Simulation summary

Formula; Case; Theory; Remark; Result
hydrogen-passivated Si(100)-2×1 surface with one hydrogen atom on each dimer atom; "etch step (*Si)2(*SiH)SiF + HF(g) + H2O(g) → (*Si)2SiF2 + *SiH2 + H2O(g) (HF breaking the Si-Si dimer bond, with H2O as the proton's relay; doped with P; P in place of a subsurface Si, two bonds from the site), 1.18 nm² supercell"; RPBE//r2SCAN+rVV10; "r2SCAN+rVV10 missed its lab check on barriers; a higher saddle may lie on the way; a state is metallic, and so sensitive to the k-mesh; for very heavy doping, and the dopant's effect is uncertain by about 0.1 eV; the saddle covers only part of the step"; "intrinsic activation barrier (referenced to the adsorbed reactants) 1.48 eV; ETS (relative to separated reactants) 1.17 eV; E(TS) − E(adsorbed products) 1.96 eV"
clean Ru(0001) surface; "reaction SiMe2(nOct)(NMe2) → C12H28NSi* + H* (by C-H scission; SiMe2(nOct)(NMe2) = (dimethylamino)dimethyl(octyl)silane), 1.57 nm² surface unit cell"; r2SCAN+rVV10; "this method missed its lab check on barriers; crowded by its periodic images"; "ΔE‡ (from the adsorbed state) 0.30 eV; apparent activation energy relative to the separated reactants -2.12 eV"
otherwise clean Si0.5Ge0.5(001)-2×1, strained to the lattice of Si (−2.0%); "reaction BH2* → BH* + H* (decomposition of an adsorbed fragment; the group's H moves to a surface Si atom that is three or more bonds from its site, and its B atom bonds to a surface Si atom that is two bonds from its site) at the two atoms of one dimer (Si-BH2 and Si-H), 2.36 nm² cell"; r2SCAN+rVV10; "this method missed its lab check on barriers; a state with two lone dangling bonds may have a lower, spin-polarized form; one random arrangement of the alloy; the surface rearranged as it relaxed"; "forward activation energy 2.23 eV; reverse activation energy 2.57 eV"
α-cristobalite SiO2(101) surface with 4.9 single silanols/nm²; etch step (*O)3Si(OH) + H2O(g) → (*O)2Si(OH)2 + *OH (H2O breaking the Si-O back bond, with a neighbouring group of the surface as the proton's relay), 1.63 nm² supercell; HSE06-D3(BJ)//r2SCAN+rVV10; "r2SCAN+rVV10 missed its lab check on barriers; a higher saddle may lie on the way; a lower path may exist"; "intrinsic activation barrier (referenced to the adsorbed reactants) 2.48 eV; ETS (relative to separated reactants) 1.76 eV; reverse activation energy 1.15 eV"
F-covered monoclinic HfO2(-111), 18.3 F atoms/nm²; etch step *HfF5 + *O + HF(g) + HF(g) → *HfF5-F + *O-H + HF(g) (HF splitting its H-F bond over HfF5 and O, with a second HF as the proton's relay), surface unit cell of 1.31 nm²; r2SCAN+rVV10; "not checked against measurements; other bonds change too; the barrier may be largely the molecule's release from another site; the surface is metastable, as it has a lower form"; "ΔE‡ relative to the adsorbed state 1.27 eV; ETS relative to the separated reactants -0.37 eV; effective activation energy Ea,eff (largest uphill climb from any state to a later one, desorption included) 1.71 eV"
otherwise H-saturated Ge(110); reaction SiH2Cl2(g) → SiHCl2* + H* (dissociative adsorption) at two bonded surface atoms (bare Ge and bare Ge), surface cell area 1.36 nm²; HSE06-D3(BJ)//r2SCAN+rVV10; r2SCAN+rVV10 missed its lab check on barriers; "transition-state energy relative to the adsorbed state 0.80 eV; TS energy vs. separated reactants 0.25 eV; reverse activation energy 2.17 eV; overall energy barrier (largest rise from any state to a later one) 0.80 eV"
W(110), with half a layer of O in threefold hollows (2×1); etch step HF(g) → F (on 1 W) + H (on 1 O) (HF splitting its H-F bond, starting over W and O), surface unit cell of 1.13 nm²; RPBE//r2SCAN+rVV10; not checked against measurements; "ΔE‡ relative to the adsorbed state 0.10 eV; ETS relative to the separated reactants 0.16 eV; reverse activation energy 0.44 eV; overall barrier (largest rise from any state to a later one) 0.16 eV"
bare Rh(111); "reaction Co(C5H5)(CO)* → Co(C5H5)* + CO* (further dissociation; following CoCp(CO)2 → Co(C5H5)(CO)* + CO*; the grafted Co is bonded to three Rh of the surface), 0.99 nm² cell"; RPBE//r2SCAN+rVV10; "not checked against measurements; its electronic state is in doubt; r2SCAN+rVV10's magnetism here may be an artefact"; "forward activation energy 0.03 eV; reverse activation energy 0.31 eV"